hydroxylated α-cristobalite SiO2(101) (single silanols, 4.9 OH/nm²), band of the O-H stretch of OH bonded to Hf (the highest in wavenumber of 3 such; one mode per cell) at the reacting site before the step Hf-O-H* + ZnEt2 → Hf-O-ZnEt* + C2H6 (earlier: HfCl4 binds at O-H and loses Cl as HCl, then H2O replaces the grafted group's Cl with OH, releasing HCl (three times)), cell area 1.6 nm² by rev-vdW-DF2 (remark: such values missed their lab check in r2SCAN+rVV10) -> vibrational frequency in the harmonic approximation 3804 cm^-1